NH4Zr2(PO4)3 (space group R3c, #161) | DFT-r2SCAN | mean atomic volume: 12.2 Å³/atom